Crystal & Symmetry & Functional & Electron effective mass m* [m_e] \\
\hline
PbSrSn2O6 & P4/mmm & DFT (r2SCAN) & 0.26 \\
NaYSn2O6 & No. 123 & DFT (PBEsol) & 0.23 \\